Computed values

crystal  symmetry  system  theory  remark  ΔEf [eV]
YCu3Ga2 intermetallic  Cmmm  neutral gallium-site vacancy, 36-atom cell, from the pure elements  HSE06 hybrid DFT  doubtful: it includes the strain energy of another functional's geometry  1.79
HfTaS2Te2  P3m1  neutral S vacancy (next to 3 Ta), 24-atom cell, from the pure elements  r2SCAN+D3(BJ)  -  3.05
Ga4P3Sb  I-42m  neutral Sb vacancy, 32-atom cell, from the pure elements  AM05  doubtful: it includes the strain energy of another functional's geometry  2.90
yttrium iridium antimonide (Y5Ir2Sb)  Fmmm  neutral antimony-site vacancy, 32-atom cell, from the pure elements  BEEF-vdW  doubtful: it includes the strain energy of another functional's geometry  3.10